Simulation summary

Formula; System; Functional; Remark; Result
gaseous HfF2(NMe2); name: (dimethylamido)difluorohafnium; G0W0@ωB97X-D3(BJ)//ωB97X-D3(BJ); not checked against measurements; "binding energy of occupied level 13, counted from the highest, with levels of like energy grouped 23.4 eV; binding energy of occupied level 14, counted from the highest, with levels of like energy grouped 27.7 eV; binding energy of occupied level 15, counted from the highest, with levels of like energy grouped 34.6 eV; binding energy of occupied level 16, counted from the highest, with levels of like energy grouped 35.3 eV"
gaseous Mn(OH)2; name: dihydroxomanganese; G0W0@ωB97X-D3(BJ)//ωB97X-D3(BJ); not checked against measurements; "binding energy of occupied level 13, counted from the highest, with levels of like energy grouped 16.9 eV; binding energy of occupied level 14, counted from the highest, with levels of like energy grouped 29.7 eV"
gaseous Mo(PhEt)(CO)3; name: tricarbonyl(ethylbenzene)molybdenum; G0W0@ωB97X-D3(BJ)//ωB97X-D3(BJ); not checked against measurements; "binding energy of occupied level 13, counted from the highest, with levels of like energy grouped 15.0 eV; binding energy of occupied level 14, counted from the highest, with levels of like energy grouped 15.1 eV; binding energy of occupied level 15, counted from the highest, with levels of like energy grouped 15.6 eV; binding energy of occupied level 16, counted from the highest, with levels of like energy grouped 16.4 eV; binding energy of occupied level 17, counted from the highest, with levels of like energy grouped 17.6 eV; binding energy of occupied level 18, counted from the highest, with levels of like energy grouped 17.9 eV"
gaseous SiMe2(OH)2; name: dihydroxydimethylsilane; G0W0@ωB97X-D3(BJ)//ωB97X-D3(BJ); not checked against measurements; "binding energy of occupied level 13, counted from the highest, with levels of like energy grouped 22.3 eV; binding energy of occupied level 14, counted from the highest, with levels of like energy grouped 22.9 eV; binding energy of occupied level 15, counted from the highest, with levels of like energy grouped 31.2 eV"
gaseous MnCp2; name: bis(cyclopentadienyl)manganese; G0W0@ωB97X-D3(BJ)//ωB97X-D3(BJ); "not checked against measurements; a ground state's spin is unsure"; "binding energy of occupied level 13, counted from the highest, with levels of like energy grouped 22.4 eV; binding energy of occupied level 14, counted from the highest, with levels of like energy grouped 26.9 eV"
gaseous Zr(OEt)2; name: diethoxozirconium; G0W0@ωB97X-D3(BJ)//ωB97X-D3(BJ); "not checked against measurements; a ground state's spin is unsure; spin-contaminated"; "binding energy of occupied level 13, counted from the highest, with levels of like energy grouped 29.9 eV; binding energy of occupied level 14, counted from the highest, with levels of like energy grouped 36.7 eV; binding energy of occupied level 15, counted from the highest, with levels of like energy grouped 37.1 eV"
gaseous GeMe3(NEt2); name: (diethylamino)trimethylgermane; G0W0@ωB97X-D3(BJ)//ωB97X-D3(BJ); -; "binding energy of occupied level 13, counted from the highest, with levels of like energy grouped 16.8 eV; binding energy of occupied level 14, counted from the highest, with levels of like energy grouped 18.9 eV"
gaseous Cu(acac)(CNMe); name: (acetylacetonato)(methyl isocyanide)copper; G0W0@ωB97X-D3(BJ)//ωB97X-D3(BJ); not checked against measurements; "binding energy of occupied level 13, counted from the highest, with levels of like energy grouped 13.8 eV; binding energy of occupied level 14, counted from the highest, with levels of like energy grouped 14.4 eV; binding energy of occupied level 15, counted from the highest, with levels of like energy grouped 14.6 eV; binding energy of occupied level 16, counted from the highest, with levels of like energy grouped 15.4 eV; binding energy of occupied level 17, counted from the highest, with levels of like energy grouped 15.5 eV; binding energy of occupied level 18, counted from the highest, with levels of like energy grouped 16.8 eV"
gaseous Ga(OEt)2; name: diethoxogallium; G0W0@ωB97X-D3(BJ)//ωB97X-D3(BJ); not checked against measurements; "binding energy of occupied level 13, counted from the highest, with levels of like energy grouped 15.8 eV; binding energy of occupied level 14, counted from the highest, with levels of like energy grouped 16.2 eV; binding energy of occupied level 15, counted from the highest, with levels of like energy grouped 16.5 eV; binding energy of occupied level 16, counted from the highest, with levels of like energy grouped 20.1 eV; binding energy of occupied level 17, counted from the highest, with levels of like energy grouped 20.3 eV; binding energy of occupied level 18, counted from the highest, with levels of like energy grouped 23.8 eV"
gaseous B(tBu)Cl2; name: (tert-butyl)dichloroborane; G0W0@ωB97X-D3(BJ)//ωB97X-D3(BJ); -; binding energy of occupied level 13, counted from the highest, with levels of like energy grouped 19.2 eV
gaseous Ru(C6H6)2; name: bis(benzene)ruthenium; G0W0@ωB97X-D3(BJ)//ωB97X-D3(BJ); not checked against measurements; "binding energy of occupied level 13, counted from the highest, with levels of like energy grouped 14.5 eV; binding energy of occupied level 14, counted from the highest, with levels of like energy grouped 15.2 eV; binding energy of occupied level 15, counted from the highest, with levels of like energy grouped 15.2 eV; binding energy of occupied level 16, counted from the highest, with levels of like energy grouped 15.6 eV; binding energy of occupied level 17, counted from the highest, with levels of like energy grouped 16.2 eV; binding energy of occupied level 18, counted from the highest, with levels of like energy grouped 16.6 eV"
gaseous Ta(NtBu)(OH)2; name: (tert-butylimido)dihydroxotantalum; G0W0@ωB97X-D3(BJ)//ωB97X-D3(BJ); not checked against measurements; "binding energy of occupied level 13, counted from the highest, with levels of like energy grouped 15.0 eV; binding energy of occupied level 14, counted from the highest, with levels of like energy grouped 15.2 eV; binding energy of occupied level 15, counted from the highest, with levels of like energy grouped 17.0 eV; binding energy of occupied level 16, counted from the highest, with levels of like energy grouped 17.6 eV; binding energy of occupied level 17, counted from the highest, with levels of like energy grouped 22.1 eV; binding energy of occupied level 18, counted from the highest, with levels of like energy grouped 22.5 eV"
gaseous CrO2(OH); name: hydroxodioxochromium; G0W0@ωB97X-D3(BJ)//ωB97X-D3(BJ); not checked against measurements; "binding energy of occupied level 13, counted from the highest, with levels of like energy grouped 29.3 eV; binding energy of occupied level 14, counted from the highest, with levels of like energy grouped 31.6 eV"
gaseous Zr(CF3)(OMe)3; name: trimethoxo(trifluoromethyl)zirconium; G0W0@ωB97X-D3(BJ)//ωB97X-D3(BJ); not checked against measurements; "binding energy of occupied level 13, counted from the highest, with levels of like energy grouped 18.6 eV; binding energy of occupied level 14, counted from the highest, with levels of like energy grouped 21.9 eV; binding energy of occupied level 15, counted from the highest, with levels of like energy grouped 22.2 eV; binding energy of occupied level 16, counted from the highest, with levels of like energy grouped 30.3 eV; binding energy of occupied level 17, counted from the highest, with levels of like energy grouped 36.6 eV; binding energy of occupied level 18, counted from the highest, with levels of like energy grouped 37.6 eV"